| formula | case | method | remark | result |
|---|---|---|---|---|
| rebonded SB steps on clean Si(001)-(2×1) | reaction NH3(g) → NH2* + H* (dissociative adsorption) at two neighbouring rebonded atoms at a step's foot (bare Si and bare Si), in-plane supercell area 4.73 nm² | r2SCAN+rVV10 | this method missed its lab check on barriers; its electronic state is in doubt; other bonds change too; the steps were kept buckled, though a level form with spins is lower in some methods | activation energy with respect to the adsorbed reactant 0.62 eV; transition-state energy relative to the separated reactants -1.05 eV; reverse barrier 1.50 eV |
| (110) face of germanium capped with hydrogen atoms | reaction GeH4(g) + H* → GeH3* + H2(g) (exchange with a surface group; the molecule's Ge atom gives one of its own H atoms to the leaving group, and takes the surface's) at a surface Ge atom, in-plane supercell area 1.36 nm² | HSE06-D3(BJ)//r2SCAN+rVV10 | not checked against measurements; the saddle covers only part of the step | activation energy with respect to the adsorbed reactant 2.14 eV; transition-state energy relative to the separated reactants 1.92 eV; activation energy of the reverse reaction starting from the adsorbed products 2.45 eV; overall activation energy, largest rise from any state to a later one, with desorption included 2.14 eV |
| OH-terminated amorphous SiO$_{2}$ (4.1 OH nm⁻²) | reaction C3H9OSi* + H* → C3H10OSi at a full inhibitor layer of (dimethylamino)trimethylsilane (bound by SiMe3(NMe2) + H* → SiC3H9* + C2H7N; 2.8 per nm²), in-plane cell area 1.45 nm² | optB88-vdW//r2SCAN+rVV10 | r2SCAN+rVV10 missed its lab check on layers' densities and losses; a lower path may exist; an unconfirmed saddle; one patch of a glass that a learned potential made; the slab has a lower form | activation energy barrier 1.46 eV |
| OH-terminated amorphous HfO$_{2}$ (6.7 OH nm⁻²) | reaction O-H* + InMe3 → O-InMe2* + CH4 (InMe3 = trimethylindium), in-plane cell area 1.19 nm² | optB88-vdW//r2SCAN+rVV10 | r2SCAN+rVV10 missed its lab check on barriers; one patch of a glass that a learned potential made | energy barrier with respect to the adsorbed state 0.42 eV; transition-state energy relative to the separated reactants -0.74 eV |
| Ta(110) with a terrace Cl coverage of 0.8 nm⁻² | etch step *TaCl3 + *Cl → TaCl4(g) (the Ta is an adatom, and takes Cl from the terrace), 1.23 nm² slab cell | r2SCAN+rVV10 | not checked against measurements; a higher saddle may lie on the way; its electronic state is in doubt | activation energy E$_{a}$ 0.80 eV; E$_{a}$,rev (from the adsorbed products) 0.05 eV |
| hydroxylated α-Al$_{2}$O$_{3}$ substrate, (0001) face, bridging OH site density 15.3 nm⁻² | reaction O-H* + O-Co(C5H5)* → (O)2Co* + CpH (later ligand exchange; following O-H* + CoCp2 → O-Co(C5H5)* + CpH; the grafted Co is bonded to one O and two OH of the surface), in-plane supercell area 1.37 nm² | RPBE//r2SCAN+rVV10 | r2SCAN+rVV10 missed its lab check on barriers; a spin crossing wasn't calculated; the reference surface isn't in its lowest form; the surface rearranged as it relaxed | forward barrier from the beginning of the reaction path 1.48 eV; activation energy of the reverse reaction starting from the adsorbed products 0.75 eV; overall activation energy, largest rise from any state to a later one, with desorption included 1.71 eV |
| Si0.5Ge0.5(100)-(2×1), with one F on each dimer atom | etch step F2(g) → F (on a further Ge) + F (on its neighbour Ge and a further Ge), with the surface's Ge-Ge parted (the first reaction of F2 near the Si-Ge back bond of (*Ge)2SiF2; once the site has reacted with 1 F2), at a site where one Ge atom starts bonded to Si at 2.37, Ge at 2.43, Ge at 2.44, Ge at 2.44 Å, 1.22 nm² cell | HSE06-D3(BJ)//r2SCAN+rVV10 | r2SCAN+rVV10 missed its lab check on barriers; another bond may react more easily; one random arrangement of the alloy | reaction barrier with respect to the adsorbed reactant 0.08 eV; transition-state energy relative to the separated reactants 0.04 eV; reverse barrier 4.32 eV; highest overall barrier between any state and a later state on the energy profile 0.08 eV |
| amorphous Si$_{3}$N$_{4}$ with surface densities of 4.3 NH$_{2}$ and 4.3 NH per nm² | reaction N-H* + Hf(OtBu)4 → N-Hf(OtBu)3* + tBuOH (Hf(OtBu)4 = tetrakis(tert-butoxo)hafnium), in-plane cell area 2.33 nm² | optB88-vdW//r2SCAN+rVV10 | r2SCAN+rVV10 missed its lab check on barriers; its edge-sharing tetrahedra may be unusually reactive; one patch of a glass that a learned potential made; the slab has a lower form | energy barrier with respect to the adsorbed state 0.52 eV; transition-state energy relative to the separated reactants -1.12 eV |